First-principles data

- reaction Ir(EtCp)(CO)2* + O* → Ir(CO)2* + cyclo[C(CH2CH3)(O)CHCHCHCH]* on Ir(111) precovered with 7.4 O per nm², simulation cell of 1.61 nm² in the surface plane: r2SCAN+rVV10//rev-vdW-DF2 (remark: the same calculation in rev-vdW-DF2 missed its lab check on clean surfaces' barriers; the barrier may be too low, as DFT didn't follow the whole path; DFT didn't follow the whole path) activation barrier from the separately adsorbed reactants 1.57 eV